DFT results

| crystal | symmetry | method | result |
|---|---|---|---|
| HgPuSnCl6 | No. 149 | r2SCAN+rVV10 | nearest neighbours (Pu–Cl) 2.72 Å; nearest neighbours (Sn–Cl) 2.82 Å; nearest neighbours (Hg–Cl) 2.99 Å |
| BaAg2TiF8 | No. 10 | r²SCAN | elastic constant (C46) -4.1 GPa |
| CsLuMnS3 | No. 63 | r2SCAN + spin-orbit coupling | magnetic anisotropy constant 0.042 MJ/m³; magnetic anisotropy energy 0.041 meV per magnetic atom |
| Zr5Ni4P4 | No. 87 | r²SCAN | interband ε2 (0.5 eV) 60; interband ε2 (0.75 eV) 45; interband ε2 (1 eV) 30; interband ε2 (1.25 eV) 23; interband ε2 (1.5 eV) 21; interband ε2 (2 eV) 18 |